First-principles data

Task: estimate the r2SCAN result for a (010)-oriented surface of TaGaO4 [Cmmm, No. 65] (terminated by O over GaTaO2).
Answer: direction-averaged surface stress (tensile positive) 1.6 N/m